Simulation summary

compound, case, method, remark, energy of the transition state with respect to the neutral site plus free H2 [eV]
V_O defect in the interface region of SiO2 on GaN(1-100), "0.7 Å into the amorphous SiO2 from interface 1, total charge 0, reaction: the O vacancy + H2 → 2 H on its cations", HSE06, one path at one site in one model; an end point may not be fully relaxed; not checked against measurements, 2.08